Nb4InC2O (P-6m2), neutral Nb vacancy (6-fold site), 32-atom supercell | r2SCAN | mean outward relaxation of the nearest neighbours around the defect: 0.060 Å | greatest distance moved by any host atom: 0.160 Å
Ti3Se5 (P-1), neutral Ti vacancy (site 4 of 4), 32-atom supercell | PBEsol | density of electronic states g(E) within roughly 0.4 eV on either side of the Fermi level: 0.501 states/eV per atom